Crystal & Space group & Functional & Result \\
\hline
Pd₈AuGa₂ & C2/m & r2SCAN meta-GGA & density of states at the Fermi level with spin-orbit coupling 0.46 per eV per atom \\
HfZrCoCu & Amm2 & r2SCAN meta-GGA & density of states at the Fermi level with spin-orbit coupling 0.61 per eV per atom; cohesive energy including spin-orbit coupling 5.25 eV atom⁻¹ \\
Cu2NiSbS4 & I-42m & r2SCAN meta-GGA & density of states at the Fermi level with spin-orbit coupling 0.31 per eV per atom \\
Au₄GaSn₂Sb & P2/m & r2SCAN meta-GGA & density of states at the Fermi level with spin-orbit coupling 0.44 per eV per atom \\
Nb2RuAu & P4/mmm & r2SCAN meta-GGA & density of states at the Fermi level with spin-orbit coupling 0.69 per eV per atom \\
CaMgBi & I4/mmm & r2SCAN+rVV10 & density of states at the Fermi level with spin-orbit coupling 0.20 per eV per atom \\
Sc4PtAl & F-43m & r2SCAN meta-GGA & density of states at the Fermi level with spin-orbit coupling 0.89 per eV per atom; cohesive energy including spin-orbit coupling 4.83 eV atom⁻¹ \\
Au & R-3m & r2SCAN meta-GGA & density of states at the Fermi level with spin-orbit coupling 0.29 per eV per atom \\
Hf₂CuGa & Amm2 & r2SCAN meta-GGA & density of states at the Fermi level with spin-orbit coupling 0.76 per eV per atom \\
Hf₂Au₆Ga & C2/m & r2SCAN meta-GGA & density of states at the Fermi level with spin-orbit coupling 0.26 per eV per atom \\
Zr₄SnC₂Sb & P-6m2 & r2SCAN meta-GGA & density of states at the Fermi level with spin-orbit coupling 0.49 per eV per atom \\
Y2NiPt3Al2 & P3m1 & r2SCAN meta-GGA & density of states at the Fermi level with spin-orbit coupling 0.51 per eV per atom; cohesive energy including spin-orbit coupling 5.49 eV atom⁻¹ \\
TlGaGeTe3 & Cmcm & r2SCAN+rVV10 & density of states at the Fermi level with spin-orbit coupling 0.016 per eV per atom \\
Ta₂Ru₃Al & P4/mmm & r2SCAN meta-GGA & density of states at the Fermi level with spin-orbit coupling 0.57 per eV per atom; cohesive energy including spin-orbit coupling 6.77 eV atom⁻¹ \\
Hf₃PdZn₂ & P4mm & r2SCAN meta-GGA & density of states at the Fermi level with spin-orbit coupling 0.51 per eV per atom \\
LaAu₂Zn & Pnma & r2SCAN meta-GGA & density of states at the Fermi level with spin-orbit coupling 0.41 per eV per atom \\